Crystal	Symmetry	Functional	Remark	E_f [eV per atom]
Cu4Zn5	I4/mmm	SCAN+rVV10	doubtful: it includes the strain energy of another functional's geometry	-0.08